Simulation summary

We ran DFT (PBEsol) on Zr2Ti2Hf3Si5 in C2 and found that its volume is 17 Å³ per atom. When BaPbZr2O6 in P4/mmm is calculated with MACE-MPA-0 (machine-learned potential), the volume is 15 Å³ per atom.